MEAM (force field) gives hexagonal close-packed lead (started as hcp) a total energy with respect to the face-centered cubic phase of 2.83 meV atom⁻¹.